YTaGe [P4/nmm], (100) surface, 8.0 Å film / r²SCAN+SOC / work function: 3.8 eV